Computed values

At the DFT-LDA level, Pt3Ni2In (space group P4/mmm) (remark: doubtful) shows a formation energy of -0.15 eV/atom.

At the DFT-LDA level, W4Se5STe2 (space group P1) (remark: doubtful: it includes the strain energy of another functional's geometry) shows a formation energy of -0.51 eV/atom.

According to DFT (r2SCAN), InGa3S2Te4 (space group P1) has a mean electronic relative permittivity of 7.435 and a long-wavelength refractive index (mean over directions) of 2.727.

At the DFT (r2SCAN) level, ScAuGe (space group P63mc) (uniaxial strain ε = +0.5% along [11-20]) shows a density of states within about 0.2 eV of the Fermi level of 0.317 states/eV per atom, an energy relative to the unstrained cell of 0.183 meV/atom and a uniaxial stress, positive in tension of 0.627 GPa.

According to r2SCANh, BaCa2P2 (space group P-3m1) (+1.5% uniaxial strain along [11-20]) has a calculated band gap of 2.28 eV.

According to DFT (r2SCAN), NaGaSTe (space group Cc) (at the lattice parameters of AgGaSTe) (remark: without LO-TO splitting) has a highest zone-center phonon frequency of 364 cm-1.

At the DFT (PBEsol) level, TiCoSi (space group P4/nmm) (at 10 GPa) (remark: without LO-TO splitting) shows a highest zone-center phonon frequency of 462 cm-1.

According to SevenNet-0 (machine-learned potential), Hf3VN (space group Pm-3m) has a volume of 17.9 Å³/atom.

According to optPBE-vdW, IGZO (space group R3m) ((0001) biaxial strain, ε = +2%) has a volume of 12.5 Å³/atom.

At the DFT-LDA level, BaCu2AlS4 (space group I-42m) shows a density of states within about 0.2 eV of the Fermi level of 0.487 states/eV per atom.

At the hybrid DFT (HSE06) level, rhombohedral bismuth ferrite (space group R3c) (-3% equibiaxial strain in (0001), other strain components zero) shows a net magnetic moment of 0.00 μB/atom. In experiments on BiFeO3 (perovskite), the saturation moment per atom is 0.01 μB (in a saturating field, 5 K, weak ferromagnetism of canted antiferromagnet, epitaxial film, SQUID magnetometry).

At the r2SCAN-L level, PbO2 (space group C2/m) (+3% uniaxial strain along [010], other dimensions held) shows a density of states within about 0.2 eV of the Fermi level of 0.214 states/eV per atom.

According to DFT (PBEsol), IrCoSi2 (space group P21) has a volume of 12.0 Å³/atom.

According to DFT (PBEsol), Zn4PbGeO8 (space group F-43m) has a lowest optical phonon at the zone centre (negative if imaginary) of 80.90 cm⁻¹.

According to DFT (PBEsol), Sn2GePb5 (space group Pm) has a mean distance from the Pb site to its 4 nearest neighbours of 2.918 Å.

At the r2SCAN+D3(BJ) level, zirconium disulfide (space group R-3m) (at 2 GPa) shows a volume of 22.0 Å³/atom.